Relaxed structures from a DFT study of a Ge dangling bond (backed by two Ge and one Si) near the interface of SiO2 on relaxed Si0.25Ge0.75(001)

They can include metastable forms and reference structures, such as a clean host or a free molecule. Learned potentials proposed many of the starting structures, and made any amorphous part.

A reaction's end (Ge70H6NO72Si66, net moment 1 μB), relaxed in r2SCAN:
215
Lattice="11.2212 0 0 0 11.2212 0 0.0683 0.5976 30.4881" pbc="T T T"
O 10.497 5.541 0.044
O 3.649 0.101 0.338
O 11.192 0.328 0.371
Ge 1.661 7.27 0.398
Ge 6.758 1.228 0.485
O 5.404 9.433 0.539
Si 4.792 4.85 0.729
Si 6.666 6.425 0.72
Si 0.978 1.542 0.821
Si 10.126 10.391 0.836
Si 9.59 4.508 0.902
Si 5.913 8.421 1.739
Si 2.847 0.498 1.751
Ge 5.732 2.975 1.917
Ge 2.908 5.797 1.917
Ge 0.132 8.629 1.909
Ge 8.372 0.201 2.032
H 3.095 8.952 1.985
Ge 11.029 3.064 2.124
Ge 8.313 5.817 2.33
Ge 2.059 9.745 2.892
Ge 4.236 1.648 3.324
Ge 4.352 7.233 3.315
Ge 7.086 9.838 3.345
Ge 1.462 4.397 3.361
Ge 9.905 7.309 3.435
Ge 9.719 1.597 3.531
Ge 7.071 4.203 3.588
Ge 5.61 0.098 4.695
Ge 11.223 0.108 4.749
Si 2.846 2.995 4.766
Ge 5.601 5.704 4.806
Ge 0.047 5.796 4.79
Si 2.993 8.601 4.794
Si 8.494 8.614 4.851
Si 8.462 2.942 5.01
Ge 1.45 1.553 6.112
Ge 1.482 7.243 6.137
Ge 7.009 1.497 6.203
Si 4.185 4.353 6.189
Si 9.886 4.384 6.216
Ge 7.075 7.155 6.151
Si 4.267 9.987 6.185
Si 9.848 9.989 6.204
Ge 2.859 0.155 7.561
Ge 0.053 2.971 7.569
Ge 5.593 2.958 7.575
Ge 2.833 5.78 7.57
Ge 8.474 5.764 7.594
Ge 0.03 8.602 7.58
Ge 5.659 8.589 7.558
Ge 8.455 11.355 7.614
Ge 4.214 1.573 9.03
Ge 9.858 1.577 9.002
Ge 7.062 4.331 8.995
Ge 1.456 4.356 9.01
Ge 4.237 7.196 8.986
Ge 9.844 7.193 9.022
Ge 7.06 9.947 9.027
Ge 1.466 9.971 9.014
Si 2.856 2.996 10.413
Si 8.48 2.967 10.394
Ge 11.225 5.731 10.413
Ge 5.621 5.751 10.388
Si 2.866 8.581 10.403
Si 8.447 8.585 10.412
Ge 0.036 11.373 10.427
Ge 5.639 11.37 10.426
Ge 1.471 1.611 11.809
Ge 7.093 1.594 11.799
Si 9.828 4.324 11.79
Si 4.223 4.365 11.78
Ge 1.46 7.149 11.767
Ge 7.038 7.178 11.78
Si 4.241 9.955 11.775
Si 9.818 9.96 11.755
Ge 11.189 8.537 13.099
Ge 11.247 3.004 13.23
Ge 5.665 3.05 13.171
Ge 2.832 5.711 13.216
Ge 8.429 5.72 13.153
Ge 5.593 8.566 13.2
Ge 2.909 11.384 13.163
Ge 8.492 11.363 13.196
Ge 1.394 9.956 14.429
Ge 4.344 1.604 14.587
Ge 9.846 1.599 14.649
Ge 9.84 7.082 14.561
Ge 4.144 7.183 14.645
Ge 7.089 9.916 14.586
Ge 1.452 4.338 14.739
Ge 7.003 4.46 14.692
Si 8.509 8.52 15.936
Si 2.669 8.593 15.925
Si 8.43 3.022 15.996
Ge 0.085 11.343 15.966
Ge 5.759 11.362 16.004
Si 2.888 2.868 16.056
Ge 11.245 5.813 16.147
Ge 5.567 5.916 16.151
Ge 3.774 10.367 17.04
Si 2.044 0.855 17.136
Si 10.31 9.502 17.112
Si 7.214 1.55 17.34
Si 0.84 7.834 17.262
Si 4.267 4.297 17.394
Si 7.057 7.389 17.437
Ge 9.901 4.209 17.504
H 10.918 3.164 17.987
O 8.429 0.896 18.27
O 7.733 6.277 18.405
O 3.297 5.087 18.506
O 6.484 8.553 18.463
H 3.975 10.013 18.509
Si 5.555 2.669 18.554
O 9.879 9.918 18.651
O 1.867 0.802 18.797
O 1.034 7.718 18.912
O 4.372 1.616 19.005
Si 8.883 5.514 19.242
Si 9.006 11.076 19.368
Si 2.927 1.595 19.733
O 0.889 5.234 19.661
O 2.269 3.051 19.847
Si 2.378 4.634 19.765
O 9.946 6.631 19.773
O 6.256 3.181 19.923
Si 0.327 6.722 19.977
Si 6.645 9.17 19.956
O 7.695 10.393 20.038
O 9.977 0.605 20.448
O 8.163 4.852 20.545
O 5.201 9.703 20.497
Si 6.712 4.282 20.995
O 5.575 5.433 21.025
O 7.143 8.022 21.005
O 3.17 1.013 21.204
O 2.979 5.128 21.17
O 3.962 7.519 21.268
O 0.665 7.178 21.484
Si 4.222 5.984 21.703
Si 4.409 9 21.736
Si 10.544 11.452 21.929
O 10.042 9.934 22.15
O 3.113 9.834 22.199
O 0.93 11.454 22.198
O 6.83 3.522 22.402
Si 2.54 11.347 22.386
Si 6.925 8.001 22.615
O 5.526 8.793 22.922
O 9.852 1.218 22.998
O 6.877 6.48 23.148
Si 0.5 6.911 23.066
O 4.227 5.835 23.314
O 11.014 5.491 23.363
O 8.136 8.681 23.395
Si 9.659 9.147 23.497
O 10.748 8.002 23.732
O 3.08 0.642 23.824
O 1.927 6.994 23.8
Si 6.539 3.068 23.918
O 5.138 2.284 24.058
O 9.755 3.473 24.239
O 7.661 1.985 24.345
Si 9.274 1.956 24.309
Si 3.204 6.296 24.485
Si 10.095 4.987 24.594
Si 7.159 5.939 24.655
O 6.565 4.432 24.815
O 8.763 5.875 24.813
O 9.682 10.099 24.767
Si 4.064 1.393 24.874
O 2.787 4.988 25.321
O 3.914 7.378 25.448
O 9.799 1.262 25.678
O 3.154 2.412 25.729
O 6.515 7.011 25.695
O 4.793 11.599 25.925
O 10.914 5.045 25.976
Si 10.231 10.955 25.98
O 0.629 10.845 26.086
Si 3.176 3.869 26.409
Si 5.176 7.596 26.438
O 5.208 9.167 26.852
O 4.603 4.181 27.096
Si 4.541 10.611 27.2
O 9.601 10.348 27.345
O 2.925 10.512 27.365
Si 1.426 11.07 27.481
O 2.112 3.873 27.598
Si 10.653 5.038 27.56
O 5.008 6.708 27.776
O 1.292 1.4 27.856
O 9.155 5.551 27.922
O 10.874 3.54 28.171
Si 5.193 5.164 28.23
O 0.498 6.083 28.193
Si 1.131 2.898 28.404
O 6.746 4.734 28.369
O 0.666 10.204 28.627
O 5.105 11.174 28.633
Si 10.312 9.77 28.679
O 10.309 8.169 28.839
Si 8.022 5.422 29.07
H 2.707 9.29 29.211
Si 0.115 7.044 29.44
H 7.553 2.348 29.744
O 4.474 4.995 29.671
O 7.511 6.84 29.724
N 3.059 8.669 29.926
O 9.539 10.425 29.931
O 1.534 2.919 29.959
O 8.61 4.481 30.273
Si 5.175 11.441 30.26
H 3.758 9.15 30.472

A reaction's end (Ge70H6NO72Si66, net moment 1 μB), relaxed in r2SCAN:
215
Lattice="11.2212 0 0 0 11.2212 0 0.0683 0.5976 30.4881" pbc="T T T"
O 10.649 5.501 0.079
O 3.497 0.09 0.346
O 11.1 0.373 0.359
Ge 6.686 1.242 0.516
Si 6.499 6.593 0.544
Ge 1.688 7.482 0.505
Si 4.813 4.854 0.713
Si 0.918 1.555 0.829
O 5.23 9.547 0.817
Si 10.069 10.41 0.843
Si 9.622 4.54 0.902
Si 2.733 0.461 1.799
Ge 5.692 3 1.946
Ge 2.927 5.852 1.883
Si 5.872 8.467 1.907
Ge 0.099 8.685 1.969
Ge 8.332 0.22 2.058
Ge 11.014 3.088 2.144
Ge 8.243 5.901 2.167
Ge 4.179 1.65 3.317
Ge 1.587 10.076 3.307
Ge 1.442 4.445 3.353
Ge 4.279 7.293 3.362
Ge 9.831 7.284 3.405
Ge 7.08 9.888 3.431
Ge 9.698 1.63 3.545
Ge 7.06 4.313 3.537
Ge 5.577 0.146 4.722
Ge 0.038 0.172 4.755
Si 2.835 3.042 4.761
Ge 0.016 5.83 4.782
Ge 5.58 5.773 4.809
Si 2.885 8.667 4.772
Si 8.512 8.638 4.864
Si 8.421 3.013 4.974
Ge 1.439 1.631 6.139
Ge 1.451 7.265 6.141
Ge 6.991 1.557 6.195
Si 4.184 4.393 6.184
Si 9.856 4.419 6.21
Ge 7.065 7.202 6.161
Si 4.22 10.012 6.172
Si 9.875 10.015 6.199
Ge 5.631 8.629 7.548
Ge 2.841 0.191 7.561
Ge 8.46 0.17 7.575
Ge 0.028 3.018 7.572
Ge 5.583 2.996 7.578
Ge 2.817 5.808 7.561
Ge 8.457 5.796 7.593
Ge 0.027 8.627 7.594
Ge 4.203 1.604 9.027
Ge 9.843 1.605 8.997
Ge 1.44 4.391 9.006
Ge 7.051 4.362 9
Ge 4.223 7.223 8.979
Ge 9.827 7.223 9.023
Ge 1.458 10.002 9.02
Ge 7.055 9.989 8.999
Si 2.84 3.021 10.405
Si 8.47 2.992 10.391
Ge 5.606 5.778 10.383
Ge 11.215 5.762 10.411
Si 2.861 8.607 10.401
Si 8.429 8.617 10.399
Ge 5.637 11.398 10.412
Ge 11.242 11.401 10.423
Si 9.805 9.982 11.746
Ge 1.463 1.633 11.803
Ge 7.085 1.617 11.796
Si 9.822 4.347 11.785
Si 4.211 4.387 11.773
Ge 1.453 7.174 11.762
Ge 7.027 7.204 11.771
Si 4.242 9.979 11.765
Ge 8.42 5.741 13.143
Ge 11.18 8.561 13.089
Ge 11.241 3.023 13.224
Ge 5.653 3.068 13.163
Ge 2.823 5.729 13.209
Ge 5.587 8.584 13.196
Ge 2.906 11.401 13.153
Ge 8.482 11.379 13.191
Ge 1.392 9.971 14.419
Ge 9.837 7.099 14.549
Ge 4.344 1.613 14.581
Ge 9.844 1.611 14.638
Ge 4.141 7.194 14.638
Ge 7.089 9.924 14.584
Ge 1.451 4.349 14.734
Ge 6.998 4.471 14.68
Si 8.513 8.528 15.935
Si 2.664 8.602 15.914
Si 2.886 2.871 16.05
Si 8.424 3.026 15.982
Ge 0.083 11.355 15.958
Ge 5.762 11.368 16
Ge 11.239 5.823 16.132
Ge 5.564 5.921 16.143
Ge 3.773 10.371 17.031
Si 2.042 0.858 17.132
Si 10.313 9.517 17.111
Si 0.836 7.839 17.248
Si 7.226 1.55 17.339
Si 4.275 4.29 17.383
Si 7.062 7.385 17.426
Ge 9.897 4.212 17.482
H 10.916 3.167 17.962
O 8.441 0.916 18.288
O 7.721 6.271 18.407
O 6.498 8.561 18.446
Si 5.558 2.654 18.544
O 3.295 5.072 18.493
H 3.973 10.012 18.5
O 9.902 9.943 18.655
O 1.867 0.79 18.796
O 1.029 7.701 18.898
O 4.371 1.601 18.987
Si 8.875 5.497 19.23
Si 9.022 11.091 19.38
O 0.881 5.205 19.628
Si 2.934 1.576 19.729
Si 2.372 4.614 19.744
O 9.94 6.61 19.766
O 2.278 3.032 19.854
O 6.259 3.133 19.927
Si 0.323 6.694 19.949
Si 6.666 9.17 19.939
O 7.712 10.394 20.039
O 9.982 0.608 20.482
O 8.164 4.817 20.532
O 5.222 9.691 20.49
Si 6.714 4.247 20.984
O 5.579 5.402 20.981
O 7.171 8.011 20.974
O 2.969 5.125 21.145
O 3.192 0.989 21.199
O 3.986 7.496 21.249
O 0.675 7.134 21.458
Si 4.232 5.956 21.663
Si 4.434 8.975 21.72
Si 10.569 11.449 21.956
O 3.132 9.8 22.183
O 10.073 9.93 22.173
O 0.96 11.441 22.209
O 6.807 3.5 22.404
Si 2.57 11.315 22.38
Si 6.959 7.974 22.581
O 5.557 8.758 22.902
O 9.905 1.215 23.047
Si 0.498 6.84 23.03
O 6.924 6.443 23.094
O 10.988 5.429 23.319
O 4.253 5.775 23.271
O 8.164 8.65 23.374
Si 9.69 9.105 23.495
O 10.767 7.944 23.704
O 3.135 0.575 23.823
O 1.92 6.869 23.774
Si 6.552 3.051 23.928
O 5.188 2.213 24.122
Si 9.329 1.932 24.373
O 7.72 2.024 24.354
O 9.896 3.419 24.423
Si 3.237 6.245 24.44
Si 10.151 4.976 24.628
Si 7.186 5.916 24.608
O 6.544 4.434 24.803
O 8.778 5.81 24.808
O 9.723 10.014 24.795
Si 4.081 1.329 24.901
O 3.929 7.427 25.3
O 2.945 4.977 25.38
O 6.549 7.04 25.608
O 9.772 1.17 25.73
O 3.13 2.361 25.697
O 11.011 5.212 25.968
Si 10.231 10.873 26.023
O 4.764 11.544 26.004
O 0.626 10.793 26.161
Si 5.174 7.557 26.311
Si 3.249 3.791 26.422
O 5.168 9.082 26.903
O 4.703 3.938 27.121
Si 4.502 10.545 27.27
O 9.579 10.257 27.371
O 4.956 6.512 27.542
O 2.897 10.445 27.45
O 2.201 3.855 27.623
Si 10.757 5.138 27.56
Si 1.413 11.051 27.559
O 1.321 1.402 27.866
O 9.249 5.624 27.914
O 10.948 3.608 28.103
Si 5.277 5.025 28.16
O 0.606 6.16 28.237
O 6.853 4.728 28.293
Si 1.165 2.91 28.404
Si 10.285 9.756 28.738
O 0.621 10.246 28.72
O 5.078 11.03 28.74
H 5.078 7.476 28.941
O 10.328 8.163 28.935
Si 8.101 5.446 29.041
H 5.847 8.879 29.255
Si 0.205 7.093 29.513
O 4.567 5.016 29.613
O 7.549 6.843 29.668
N 5.363 8.102 29.693
H 7.454 2.357 29.754
O 1.507 2.927 29.972
O 9.464 10.423 29.953
H 4.526 8.486 30.124
O 8.696 4.495 30.227
Si 5.062 11.448 30.365

A reaction's end (Ge70H6NO72Si66, net moment 1 μB), relaxed in r2SCAN:
215
Lattice="11.2212 0 0 0 11.2212 0 0.0683 0.5976 30.4881" pbc="T T T"
Ge 2.15 7.372 0.144
O 10.744 5.622 0.214
O 11.102 0.343 0.39
O 3.567 11.171 0.419
Ge 6.651 1.244 0.511
O 5.385 9.371 0.502
H 2.204 8.832 0.579
Si 4.792 4.883 0.679
Si 6.676 6.406 0.718
Si 0.95 1.51 0.818
Si 10.01 10.431 0.848
Si 9.719 4.564 0.918
Si 5.88 8.394 1.73
Si 2.741 0.388 1.806
Ge 5.62 2.988 1.925
Ge 2.887 5.818 1.891
Ge 8.284 0.245 2.059
Ge 11.058 3.056 2.139
Ge 11.118 8.686 2.055
Ge 8.306 5.772 2.312
Ge 4.146 1.621 3.325
Ge 4.29 7.271 3.284
Ge 7.023 9.843 3.346
Ge 1.54 10.012 3.283
Ge 1.443 4.433 3.363
Ge 9.697 1.619 3.531
Ge 9.769 7.278 3.511
Ge 7.002 4.209 3.574
Ge 0.015 0.141 4.746
Ge 5.554 0.107 4.699
Si 2.889 8.632 4.733
Si 2.81 3.019 4.77
Ge 5.564 5.761 4.793
Ge 11.223 5.802 4.806
Si 8.41 8.642 4.892
Si 8.415 2.962 4.994
Ge 1.415 1.606 6.14
Ge 1.457 7.241 6.131
Ge 6.977 1.504 6.193
Si 4.167 4.377 6.175
Si 9.835 4.394 6.221
Ge 7.013 7.181 6.187
Si 4.196 9.985 6.157
Si 9.838 9.997 6.188
Ge 2.822 0.17 7.553
Ge 5.575 2.975 7.561
Ge 11.227 2.993 7.58
Ge 2.806 5.785 7.565
Ge 8.437 5.781 7.596
Ge 5.587 8.612 7.563
Ge 11.235 8.61 7.572
Ge 8.443 11.365 7.591
Ge 4.189 1.589 9.014
Ge 9.823 1.588 9.006
Ge 7.033 4.343 8.997
Ge 1.423 4.371 9.007
Ge 4.194 7.205 8.995
Ge 9.818 7.209 9.015
Ge 1.436 9.986 9.012
Ge 7.031 9.965 9.004
Si 2.829 3.006 10.402
Si 8.453 2.981 10.395
Ge 11.202 5.75 10.409
Ge 5.593 5.763 10.385
Si 2.835 8.596 10.406
Si 8.417 8.601 10.398
Ge 5.621 11.389 10.411
Ge 11.229 11.387 10.424
Si 9.79 9.971 11.746
Ge 1.452 1.621 11.803
Ge 7.068 1.608 11.796
Si 9.808 4.339 11.786
Si 4.197 4.375 11.773
Ge 1.434 7.164 11.768
Ge 7.016 7.19 11.773
Si 4.225 9.97 11.764
Ge 8.411 5.735 13.148
Ge 11.165 8.553 13.092
Ge 11.232 3.017 13.222
Ge 5.642 3.062 13.165
Ge 2.813 5.723 13.209
Ge 5.577 8.58 13.194
Ge 2.895 11.395 13.157
Ge 8.471 11.375 13.189
Ge 1.379 9.965 14.42
Ge 4.333 1.611 14.585
Ge 9.834 1.607 14.636
Ge 9.826 7.097 14.555
Ge 4.131 7.191 14.637
Ge 7.077 9.926 14.583
Ge 1.441 4.347 14.733
Ge 6.988 4.467 14.682
Si 8.507 8.537 15.933
Si 2.655 8.601 15.915
Si 8.421 3.028 15.983
Ge 0.074 11.354 15.957
Ge 5.755 11.371 16.005
Si 2.879 2.876 16.051
Ge 11.233 5.826 16.134
Ge 5.56 5.926 16.143
Ge 3.764 10.372 17.03
Si 2.034 0.862 17.127
Si 10.307 9.52 17.119
Si 7.224 1.555 17.341
Si 0.83 7.84 17.256
Si 4.27 4.298 17.384
Si 7.057 7.398 17.422
Ge 9.893 4.218 17.483
H 10.911 3.172 17.965
O 8.438 0.922 18.289
O 7.736 6.298 18.402
O 6.485 8.576 18.434
Si 5.556 2.665 18.541
O 3.301 5.079 18.503
H 3.957 10.013 18.499
O 9.899 9.952 18.662
O 1.86 0.8 18.79
O 1.03 7.704 18.904
O 4.368 1.604 18.961
Si 8.88 5.513 19.227
Si 9.017 11.1 19.386
O 0.889 5.209 19.639
Si 2.938 1.58 19.716
Si 2.381 4.619 19.756
O 9.95 6.613 19.782
O 2.286 3.036 19.856
O 6.233 3.151 19.933
Si 6.655 9.178 19.931
Si 0.334 6.698 19.965
O 7.704 10.399 20.037
O 9.969 0.626 20.488
O 8.158 4.826 20.515
O 5.212 9.7 20.485
Si 6.709 4.268 20.98
O 5.58 5.428 20.987
O 7.159 8.01 20.955
O 3.214 0.986 21.177
O 2.977 5.124 21.159
O 3.969 7.51 21.249
O 0.7 7.136 21.471
Si 4.231 5.974 21.674
Si 4.429 8.985 21.721
Si 10.577 11.475 21.957
O 3.136 9.818 22.198
O 10.102 9.95 22.172
O 0.97 11.476 22.187
O 6.828 3.527 22.399
Si 2.578 11.338 22.37
Si 6.962 7.979 22.564
O 5.559 8.758 22.893
Si 0.532 6.859 23.049
O 9.924 1.238 23.058
O 6.949 6.452 23.087
O 11.044 5.438 23.348
O 4.263 5.809 23.282
O 8.175 8.666 23.333
Si 9.698 9.115 23.482
O 10.774 7.954 23.701
O 3.132 0.63 23.803
O 1.951 6.922 23.804
Si 6.572 3.087 23.925
O 5.212 2.24 24.095
Si 9.358 1.954 24.393
O 7.753 2.081 24.359
O 9.976 3.422 24.482
Si 3.265 6.278 24.469
Si 7.215 5.94 24.606
Si 10.195 4.991 24.651
O 6.553 4.466 24.802
O 8.806 5.803 24.797
O 9.7 10.015 24.786
Si 4.102 1.361 24.875
O 2.947 4.998 25.387
O 3.979 7.422 25.358
O 6.604 7.08 25.6
O 9.765 1.161 25.743
O 3.178 2.391 25.703
O 4.789 11.547 25.937
O 11.039 5.277 25.996
Si 10.225 10.861 26.014
O 0.622 10.782 26.127
Si 3.289 3.82 26.43
Si 5.244 7.583 26.352
O 5.207 9.117 26.904
O 4.747 3.995 27.109
Si 4.518 10.571 27.218
O 9.594 10.227 27.363
O 2.907 10.469 27.382
Si 1.423 11.066 27.511
O 2.241 3.866 27.636
Si 10.783 5.181 27.584
O 5.087 6.552 27.589
O 1.312 1.423 27.797
O 9.282 5.7 27.932
O 10.972 3.644 28.107
Si 5.34 5.055 28.171
O 6.914 4.72 28.316
O 0.63 6.171 28.308
Si 1.183 2.915 28.38
Si 10.309 9.784 28.744
O 0.641 10.284 28.697
O 5.055 11.146 28.657
H 3.736 7.295 28.814
Si 8.133 5.484 29.049
O 10.379 8.2 29.01
H 4.263 8.69 29.504
O 4.61 4.949 29.61
Si 0.273 7.148 29.565
O 7.517 6.854 29.711
N 3.802 7.809 29.678
H 7.447 2.391 29.778
O 9.459 10.467 29.93
O 1.523 2.871 29.951
O 8.793 4.566 30.227
Si 5.106 11.394 30.291

A reaction's end (Ge70H6NO72Si66, net moment 1 μB), relaxed in r2SCAN:
215
Lattice="11.2212 0 0 0 11.2212 0 0.0683 0.5976 30.4881" pbc="T T T"
O 10.586 5.554 0.131
O 11.142 0.329 0.353
O 5.386 9.286 0.437
O 3.578 11.1 0.44
Ge 6.683 1.188 0.519
Ge 1.789 7.479 0.454
Si 4.809 4.819 0.724
Si 6.693 6.376 0.748
Si 0.98 1.488 0.822
Si 10.09 10.382 0.838
Si 9.646 4.49 0.92
Si 5.89 8.373 1.735
Si 2.757 0.353 1.824
Ge 5.659 2.934 1.94
Ge 2.903 5.798 1.858
Ge 8.345 0.189 2.036
Ge 0.069 8.636 1.956
Ge 11.057 3.029 2.129
Ge 8.314 5.746 2.35
Ge 4.155 1.598 3.331
Ge 1.452 4.409 3.348
Ge 4.288 7.253 3.28
Ge 7.041 9.831 3.334
Ge 1.555 10.014 3.31
Ge 9.707 1.592 3.531
Ge 9.827 7.294 3.456
Ge 7.002 4.189 3.601
Si 2.901 8.62 4.736
Ge 5.572 11.309 4.697
Ge 0.025 0.123 4.754
Si 2.811 2.998 4.768
Ge 5.556 5.743 4.8
Ge 0.013 5.794 4.782
Si 8.438 8.609 4.861
Si 8.429 2.937 4.997
Ge 1.418 1.588 6.143
Ge 1.463 7.224 6.126
Ge 6.986 1.486 6.197
Si 4.162 4.358 6.179
Si 9.85 4.383 6.208
Ge 7.03 7.167 6.17
Si 4.211 9.967 6.158
Si 9.837 9.978 6.183
Ge 2.831 0.15 7.55
Ge 5.577 2.958 7.559
Ge 11.235 2.982 7.575
Ge 2.806 5.77 7.567
Ge 8.445 5.764 7.585
Ge 0.016 8.592 7.565
Ge 5.601 8.592 7.556
Ge 8.448 11.343 7.592
Ge 4.191 1.573 9.014
Ge 9.826 1.575 9.001
Ge 7.038 4.331 8.99
Ge 1.424 4.358 9.009
Ge 4.199 7.193 8.99
Ge 9.82 7.194 9.01
Ge 7.034 9.949 9.005
Ge 1.44 9.969 9.007
Si 2.832 2.993 10.401
Si 8.456 2.969 10.39
Ge 11.202 5.738 10.409
Ge 5.597 5.75 10.381
Si 2.837 8.582 10.403
Si 8.421 8.586 10.396
Ge 5.623 11.374 10.41
Ge 11.232 11.374 10.419
Si 9.793 9.96 11.743
Ge 1.452 1.609 11.8
Ge 7.069 1.597 11.794
Si 9.807 4.327 11.784
Si 4.2 4.364 11.77
Ge 1.434 7.153 11.767
Ge 7.017 7.179 11.771
Si 4.224 9.96 11.763
Ge 8.411 5.724 13.147
Ge 11.166 8.544 13.092
Ge 11.232 3.006 13.22
Ge 5.643 3.053 13.164
Ge 2.814 5.713 13.207
Ge 5.577 8.57 13.192
Ge 2.894 11.386 13.156
Ge 8.472 11.366 13.186
Ge 1.378 9.958 14.421
Ge 4.33 1.606 14.584
Ge 9.832 1.599 14.636
Ge 9.823 7.089 14.556
Ge 4.13 7.184 14.635
Ge 7.075 9.92 14.581
Ge 1.439 4.34 14.73
Ge 6.986 4.461 14.683
Si 8.502 8.531 15.933
Si 2.655 8.595 15.916
Si 8.42 3.022 15.983
Ge 0.074 11.347 15.958
Ge 5.75 11.366 16.003
Si 2.875 2.872 16.051
Ge 11.234 5.82 16.133
Ge 5.557 5.922 16.144
Ge 3.761 10.368 17.032
Si 2.033 0.858 17.129
Si 10.305 9.512 17.116
Si 7.217 1.552 17.34
Si 0.831 7.835 17.257
Si 4.264 4.297 17.384
Si 7.052 7.397 17.425
Ge 9.895 4.212 17.482
H 10.911 3.169 17.972
O 8.429 0.911 18.285
O 7.734 6.293 18.399
Si 5.552 2.668 18.541
O 3.303 5.078 18.512
O 6.481 8.566 18.451
H 3.956 10.01 18.502
O 9.891 9.94 18.66
O 1.859 0.802 18.793
O 1.033 7.705 18.907
O 4.368 1.607 18.972
Si 8.883 5.513 19.221
Si 9.011 11.092 19.38
Si 2.934 1.584 19.72
O 0.893 5.216 19.657
Si 2.384 4.622 19.767
O 9.95 6.617 19.775
O 2.282 3.039 19.864
O 6.223 3.171 19.931
Si 6.651 9.174 19.944
Si 0.331 6.704 19.969
O 7.703 10.394 20.043
O 9.97 0.625 20.472
O 8.16 4.835 20.515
O 5.21 9.702 20.499
Si 6.713 4.277 20.981
O 5.585 5.437 21.022
O 7.151 8.014 20.981
O 3.205 0.99 21.184
O 2.984 5.122 21.173
O 3.962 7.515 21.261
O 0.682 7.151 21.478
Si 4.228 5.981 21.693
Si 4.421 8.991 21.732
Si 10.568 11.473 21.943
O 3.131 9.827 22.212
O 10.078 9.951 22.16
O 0.958 11.47 22.188
O 6.855 3.528 22.394
Si 2.566 11.345 22.375
Si 6.948 7.99 22.589
O 5.543 8.766 22.913
O 9.911 1.24 23.038
O 6.932 6.47 23.128
Si 0.522 6.892 23.059
O 4.247 5.833 23.307
O 11.055 5.466 23.382
O 8.154 8.687 23.361
Si 9.68 9.137 23.483
O 10.755 7.978 23.71
O 3.112 0.65 23.81
O 1.947 6.992 23.803
Si 6.577 3.08 23.911
O 5.191 2.271 24.056
O 7.723 2.033 24.349
Si 9.334 1.958 24.364
O 9.89 3.451 24.402
Si 3.234 6.307 24.479
Si 7.211 5.937 24.636
Si 10.173 4.997 24.655
O 6.583 4.447 24.805
O 8.807 5.846 24.824
O 9.694 10.061 24.772
Si 4.093 1.401 24.857
O 2.845 5.022 25.363
O 3.957 7.41 25.415
O 9.784 1.204 25.726
O 3.186 2.433 25.698
O 6.571 7.034 25.663
O 4.802 11.606 25.927
O 11.009 5.186 26.019
Si 10.235 10.901 25.997
O 0.635 10.817 26.09
Si 3.244 3.871 26.414
Si 5.23 7.607 26.391
O 5.23 9.166 26.864
O 4.695 4.146 27.07
Si 4.547 10.617 27.193
O 2.927 10.471 27.34
O 9.623 10.262 27.35
Si 1.435 11.068 27.478
O 2.22 3.864 27.638
Si 10.763 5.116 27.609
O 5.049 6.683 27.717
O 1.338 1.408 27.815
O 9.258 5.618 27.959
O 10.965 3.588 28.156
Si 5.29 5.137 28.192
O 6.849 4.751 28.318
O 0.618 6.117 28.301
Si 1.196 2.897 28.407
O 0.688 10.221 28.644
H 2.978 8.971 28.728
Si 10.339 9.748 28.709
O 5.05 11.165 28.651
H 3.628 7.471 28.944
O 10.376 8.158 28.918
Si 8.101 5.442 29.073
N 3.365 8.332 29.417
O 4.55 5.015 29.625
Si 0.222 7.084 29.56
H 7.419 2.325 29.748
O 7.53 6.831 29.738
H 4.206 8.75 29.81
O 9.523 10.421 29.921
O 1.58 2.856 29.966
O 8.685 4.482 30.258
Si 5.119 11.36 30.299
